Within transition-state theory on rev-vdW-DF2//r²SCAN+rVV10, the reaction SnCl4(g) → SnCl3* + Cl* (dissociative adsorption) at the two atoms of one dimer (bare Ge and bare Ge) on otherwise Cl-saturated Ge(001)(2×1) (2.56 nm² cell) (remark: r2SCAN+rVV10 missed its lab check on barriers) is found to have a log10 of the rate of crossing the barrier in s⁻¹ (from the gas at 1 Torr, per free site, 300 °C) of 4.1, a log10 of the rate of crossing the barrier in s⁻¹ (from the gas at 1 Torr, per free site, 400 °C) of 3.7, a log10 of the rate of crossing the barrier in s⁻¹ (from the gas at 1 Torr, per free site, 500 °C) of 3.4, a log10 of the rate constant of crossing the barrier in s⁻¹ (from the adsorbed state, 300 °C) of 10.5, a log10 of the rate constant of crossing the barrier in s⁻¹ (from the adsorbed state, 400 °C) of 10.7 and a log10 of the rate constant of crossing the barrier in s⁻¹ (from the adsorbed state, 500 °C) of 10.9.
The reaction O-CrO2Cl* + H2O → O-CrO2(OH)* + HCl (co-reactant's ligand exchange; following O-H* + CrO2Cl2 → O-CrO2Cl* + HCl; the grafted Cr is bonded to one O of the surface) on SiO2(101) surface (α-cristobalite) bearing 4.9 OH/nm² as single silanols (1.63 nm² cell) was studied in transition-state theory on r²SCAN+rVV10 (remark: this method missed its lab check on barriers; the products lie above the transition state), where its log10 of the rate of crossing the barrier in s⁻¹ (from the gas at 1 Torr, per free site, 100 °C) equals 0.0, its log10 of the rate of crossing the barrier in s⁻¹ (from the gas at 1 Torr, per free site, 200 °C) equals 0.5, its log10 of the rate of crossing the barrier in s⁻¹ (from the gas at 1 Torr, per free site, 300 °C) equals 0.9, its log10 of the rate of crossing the barrier in s⁻¹ (from the gas at 1 Torr, per free site, 400 °C) equals 1.2, its log10 of the rate constant of crossing the barrier in s⁻¹ (from the adsorbed state, 100 °C) equals 2.6 and its log10 of the rate constant of crossing the barrier in s⁻¹ (from the adsorbed state, 200 °C) equals 4.9.